Calculated properties

ordered Ta0.5Nb0.5CoSi [P-4m2] by DFT-r2SCAN => volume 14.6 Å³ per atom